DFT results

- a-Al₂O₃ (7.2 OH/nm²), full inhibitor layer of bis(dimethylamino)dimethylsilane (bound by SiMe2(NMe2)2 + H* → SiC4H12N* + C2H7N), lateral cell area 1.11 nm², 1.8 molecules per square nanometre: r2SCAN+rVV10 (remark: one patch of a glass that a learned potential made; the full layer is bonded otherwise than a lone molecule; the slab has a lower form) highest occupied state of the slab referenced to the vacuum level -5.26 eV, LUMO energy of the slab relative to the vacuum level -1.92 eV
- amorphous InGaZnO₄ with a low mass density of 5.24 g cm⁻³, O atom (bonded to 1 In, 1 Ga and 1 Zn; 2.84 Å from the defect) at an O vacancy holding one H (charge +1; as H on metal; the missing O was bonded to 1 In, 1 Ga and 1 Zn; nearest metals Zn at 1.9 Å, In at 2.2 Å, Zn at 2.7 Å, Ga at 2.9 Å and In at 3.2 Å): LAK on r2SCAN geometries (remark: such values missed their lab check; a learned potential made the glass) ¹⁷O C_Q 4.98 MHz
- N2 adsorbed on Mo(110) precovered with 12.5 NH per nm², 1.12 nm² cell: rev-vdW-DF2 shortest N–Mo bond length between adsorbate and surface 2.06 angstrom, nitrogen–nitrogen bond length in the adsorbate 1.13 angstrom
- the reaction Si(CH3)2(OC(CH3)(CHC(CH3)(O)))* → Si(CH3)(OC(CH3)(CHC(CH3)(O)))* + CH3* on Ru(0001): optB88-vdW//rev-vdW-DF2 (remark: the same calculation in rev-vdW-DF2 missed its lab check) Ea from the adsorbed reactant 0.29 eV